First-principles data

Formula & Symmetry & System & Functional & Result \\
\hline
GaTe & - & sheet, -2% biaxial strain in its plane & DFT-r2SCAN & VBM depth below vacuum 5.54 eV \\
W3MoSi8 & P2/m & - & PET-OMat-S (machine-learned potential) & bulk elastic modulus 211 GPa \\